formula	symmetry	system	method	distance between the Ru-Ru neighbours that the load stretches most (at 0% tensile strain) [Å]	distance between the Ru-Ru neighbours that the load stretches most (at 1% tensile strain) [Å]	distance between the Ru-Ru neighbours that the load stretches most (at 2.5% tensile strain) [Å]	distance between the Ru-Ru neighbours that the load stretches most (at 5% tensile strain) [Å]	distance between the Ru-Ru neighbours that the load stretches most (at 7.5% tensile strain) [Å]	distance between the Ru-Ru neighbours that the load stretches most (at 8.8% tensile strain) [Å]
Ru	P63/mmc, no. 194	ordered alloy with V on 1 of 16 Ru sites, charge-neutral Ru15V cell with P-6m2 symmetry, under [0001] uniaxial tensile stress, remaining stresses zero	DFT (r2SCAN)	2.638	2.654	2.680	2.723	2.770	2.796